amorphous In-Ga-Zn oxide (In:Ga:Zn = 2:1:1), O atom (of a hydroxyl; neighbours Ga at 1.84 Å (which has 4 O), In at 2.12 Å (5 O); H at 1.018 Å; 1.02 Å from the defect) at interstitial H (charge -1; as a hydroxyl; nearest metals Ga at 2.4 Å, Zn at 2.5 Å, In at 2.6 Å, Zn at 2.7 Å and Ga at 3.1 Å) | r2SCAN ΔSCF (remark: a learned potential made the glass; metals trap two of the electrons, and in HSE06 such forms are almost never as stable as charge +1; includes a lasting rearrangement of the glass; without the cell's charged background, about 0.2 eV higher per unit of positive charge) | O 1s core-level binding energy shift relative to the O average in the defect-free film 1.11 eV
wz-Al0.75Sc0.25N with Ge and compensating vacancies on 12.5% and 4.17% of the cation lattice sites, respectively, 0 GPa, Al28Sc12Ge6N48 quasirandom supercell, single configuration | r2SCAN+rVV10 | average Bader charge of Al 2.50 e | average Bader charge of Ge 2.06 e | average Bader charge of Sc 1.90 e | average Bader charge of N -2.19 e
amorphous InGaZnO4 cooled from the melt at 3 K/ps, Zn atom (neighbours O at 1.87, 1.98, 2.02 and 2.43 Å; H at 1.70 Å; nearest metal Zn at 2.80 Å; 1.7 Å from the defect) at an O vacancy holding one H (charge 0; as H on metal; the missing O was bonded to 2 In, 1 Ga and 1 Zn; nearest metals In at 1.6 Å, Ga at 2.3 Å, Zn at 2.3 Å, In at 2.4 Å and Ga at 3.4 Å) | DFT (r2SCAN) (remark: a learned potential made the glass; it may ionize in a larger cell; this form is never the stable one in HSE06) | site-projected s spin magnetisation (PAW sphere) 0.005 electrons | np↑ − np↓ within the atomic PAW sphere 0.008 electrons | net spin of d character in the atom's projector augmented-wave sphere 0.005 electrons
the gas-phase reaction ZrBr3 → ZrBr2 + Br | a collision-limit estimate on ωB97M(2)//PBE0-D3(BJ) with Lindemann falloff (remark: not checked against measurements; a ground state's spin is unsure) | log10 of the upper limit to the rate constant in s⁻¹ at 300 °C in 100 Pa of N2 -26.2
amorphous In-Ga oxide (In:Ga = 1:2), In atom (bonded to 6 O; 3.89 Å from the defect) at interstitial H (charge +1; as a hydroxyl; nearest metals Ga at 2.3 Å, In at 2.5 Å, In at 2.5 Å, Ga at 2.7 Å and Ga at 2.9 Å) | DFT (r2SCAN) (remark: such values missed their lab check, which had only other elements; a learned potential made the glass) | C_Q(¹¹⁵In) 124 MHz | asymmetry ηQ of the quadrupole coupling tensor 0.59
Lu + S dissociation channel of the isolated LuS molecule | ωB97M-V//ωB97X-D3(BJ) (remark: not checked against measurements; includes a large, rough spin-orbit shift; an atom's spin-orbit lowering may be too small) | BDE at 0 K 4.99 eV
amorphous MoO3 slab with a surface OH density of 4.1 per nm², modeling the native oxide on molybdenum, reaction C3H9Si* + H2O → C3H10OSi + H* at a full inhibitor layer of (dimethylamino)trimethylsilane (bound by SiMe3(NMe2) + H* → SiC3H9* + C2H7N; 2.7 per nm²), cell footprint 1.46 nm², gas pressure set to 10 Pa | transition-state theory on ωB97M-V//r2SCAN+rVV10 (remark: r2SCAN+rVV10 missed its lab check on layers' densities and losses; an approximate top, which may be no true saddle; one patch of a glass that a learned potential made; with estimated vibrations) | lg(k/s⁻¹) for the reaction starting from the adsorbed state, 250 °C 0.3
amorphous indium gallium zinc oxide with an atomic ratio of In:Ga:Zn = 10:1:1, O atom (bonded to 3 In and 1 Zn; 3.56 Å from the defect) (the lower in shift of 2 such) at an O vacancy (charge +2; the missing O was bonded to 3 In; nearest metals In at 2.4 Å, In at 2.6 Å, In at 2.9 Å, In at 2.9 Å and Zn at 3.2 Å) | DFT (r2SCAN) (remark: not checked against measurements; a learned potential made the glass; without the cell's charged background, about 0.2 eV higher per unit of positive charge; with the core hole its sign may differ) | O 1s binding energy shift in the initial-state approximation, relative to the O mean in the pristine film -0.41 eV | O 1s BE shift (initial state only, same atom, defective minus pristine) -0.41 eV